Computed values

## calcium strontium silicide CaSrSi (F-43m, no. 216)
TASK results
me*: 0.54 m₀

## hafnium zirconium oxide HfZr2O6 (Cm, no. 8)
DFT (r2SCAN) results
remark: doubtful
hole eff. mass (directional harmonic avg.): 1.961 m₀

## Nb3V3Ir2 intermetallic (R32, no. 155)
rMS-RPBEl results
mean atomic volume: 15.3 Å³/atom

## SSe5Sn2Zr (P3m1, no. 156)
r2SCAN+rVV10 results
minimum optical phonon frequency ω_min at the Γ point (imaginary modes negative): 18.90 1/cm